| crystal | space group | case | method | remark | result |
|---|---|---|---|---|---|
| WFe2B2 | P4/mbm | - | DFT-r2SCAN | - | lead of parallel spins over the best other order -47 meV per magnetic atom |
| delafossite CuInO2 | R-3m | - | r²SCAN+rVV10 | - | shear modulus 39 GPa; Young's modulus 107 GPa |
| Ra2ZrTiO6 | Fm-3m, No. 225 | - | G₀W₀@r²SCAN, with spin-orbit coupling where it matters, at 300 K | - | density-of-states mass of the holes by G0W0 1.72 mₑ |
| Na4CdP2 | P21/m, No. 11 | - | G₀W₀@r²SCAN, with spin-orbit coupling where it matters, at 300 K | - | density-of-states mass of the electrons by G0W0 0.15 mₑ |
| aluminium oxyhydroxide | R3m, No. 160 | - | DFT-r2SCAN | - | electronic permittivity 2.79; lowest optical vibration at Γ 374 cm⁻¹; highest vibration at Γ, with the longitudinal shift 2951 cm⁻¹; mean frequency of the polar vibrations 516 cm⁻¹ |
| Bi2InO6 | P42/mnm, No. 136 | - | DFT-r2SCAN | - | root-mean-square Fermi velocity 4.42 10⁵ m/s; plasma frequency along a 2.77 eV; plasma frequency along b 2.77 eV; plasma frequency along c 2.17 eV |
| indium monosulfide | Pnnm, No. 58 | - | PBEsol, with HSE06's band energies | - | acoustic phonons' share of the holes' resistance, to the nearest 5% 5 %; momentum relaxation time of holes 22 fs; hole mobility from full matrix elements, along the best axis 89 cm²/(V s); size of the Seebeck coefficient with 10¹⁸ holes per cm³, by that model 450 μV/K; holes' density-of-states mass on HSE06's bands 1.04 mₑ; weighted hole mobility, the mobility times the density-of-states mass to the power 3/2 70 cm²/(V s) |
| V5MoSi2 | P-4m2, No. 115 | - | DFT-r2SCAN | the magnetic order is undecided | net moment 0.1 μB per atom |
| CaMn4O5 | I4/m, No. 87 | - | r²SCAN+U | - | energy of formation -2.2 eV per atom |
| W2PN | P-6m2, No. 187 | - | DFT-r2SCAN | - | shear modulus 156 GPa; Young's modulus 402 GPa |
| Ca2Fe6AlTi6TaO24 | R-3 | - | r²SCAN+U | - | volume 10 Å³ per atom |
| BaLa2NbN4F | I4/mcm | - | DFT-r2SCAN | - | volume 17 Å³ per atom |
| Sn2GeRuS4 | P1, No. 1 | - | HSEsol | - | calculated band gap 2.0 eV |
| potassium triiodomercurate | Pna21, No. 33 | - | r²SCAN+rVV10 | - | density 5.08 g/cm³; energy above competing phases 1 meV/atom; cohesive energy 2.09 eV/atom |
| germanium triphosphide | R-3m, No. 166 | - | r²SCAN+rVV10, quasi-harmonic to first order | - | mean linear thermal expansion at 300 K by r2SCAN 11.1 10⁻⁶/K; mean linear thermal expansion from 300 to 1000 K by r2SCAN 11.8 10⁻⁶/K; mean Grüneisen parameter at 300 K by r2SCAN 0.79; thermal pressure coefficient at 300 K by r2SCAN 1.62 MPa/K |
| CaV4O9 | P4/n, No. 85 | temperature: 300 | r²SCAN+U | without scattering by spins | lattice thermal conductivity in its best direction at 300 K by the Boltzmann equation in r2SCAN+U 10.35 W/(m K); mean lattice thermal conductivity with one isotope of each element at 300 K by the Boltzmann equation in r2SCAN+U 8.42 W/(m K); lattice thermal conductivity along a at 300 K by the Boltzmann equation in r2SCAN+U 10.35 W/(m K); lattice thermal conductivity along b at 300 K by the Boltzmann equation in r2SCAN+U 10.35 W/(m K); lattice thermal conductivity along c at 300 K by the Boltzmann equation in r2SCAN+U 4.41 W/(m K) |
| Ta2W3Ge2Si8 | C2, No. 5 | - | r²SCAN+rVV10 | - | shear modulus 143 GPa; Young's modulus 350 GPa |
| Pt2SnSiSe2 | P21, No. 4 | - | DFT-HSE06 | - | calculated least direct gap 1.37 eV |
| gadolinium metaborate | P-6c2, No. 188 | - | DFT-r2SCAN | - | largest atomic moment 6.87 μB; magnetisation 0.00 T; lead of parallel spins over the best other order -1 meV per magnetic atom |
| Na2CdSnS4 | Pmn21, No. 31 | (1 1 0) slab | r²SCAN+rVV10 | - | surface energy 0.3 J/m² |
| NdScTe6 | Pmmn | - | r²SCAN+rVV10 | - | energy of formation -1.0 eV per atom |
| KTaN2 | I-42d, No. 122 | - | SCAN | - | volume 18 Å³ per atom |
| Te8S | C2, No. 5 | (1 0 0) slab | r²SCAN+rVV10 | - | surface energy 0.2 J/m² |
| CdAs2Cl2 | R-3m | temperature: 900, bands: hse06, carriers: electrons, doping: 19 | strained cells' levels (r²SCAN, without spin-orbit coupling) | - | electrons' deformation potential 5.3 eV |